Calculated properties

| Compound | Space group | Case | Method | Mean atomic volume [Å^3/atom] |
|---|---|---|---|---|
| PdFe2MnB2 | Cmm2 | (100) plane strained biaxially by +2% | PET-OMat-S (machine-learned potential) | 10.1 |